Computed values

| Crystal | System | Method | Remark | Migration energy of the Si–vacancy pair on Rh sites along [-101] [eV] | Migration energy of the Si–vacancy pair on Rh sites along [1-21] [eV] |
|---|---|---|---|---|---|
| interfacial diffusion of Si at the Rh(111)/TaN(0001) coincidence interface with N-terminated WC-type TaN | matched at 16:13 surface cells, rotated by 13.9°, TaN strained by 1.5% and 1.5% | PBEsol | the same calculation in r2SCAN missed its lab check; an idealized interface | 1.74 | 1.74 |